Computed values

Within r2SCAN, Ba2Zn3HgAl2Ge2 (C2) is found to have a density of states within about 0.4 eV of the Fermi level of 0.301 states/eV per atom and an energy of mixing from BaZn2AlGe and BaHg2AlGe in the Imm2 structure of -16.71 meV/atom.
Within HSE06, Rh incorporated on the Sr sublattice in Sr2CuO3 (distrontium cuprate) (Immm) (1 of 10 replaced) (remark: doubtful: the cell isn't fully relaxed) is found to have a density of states within about 0.4 eV of the Fermi level of 0.000 states/eV per atom, a net spin moment of the cell of 0.000 μB and a largest spin moment on one atom of 0.706 μB.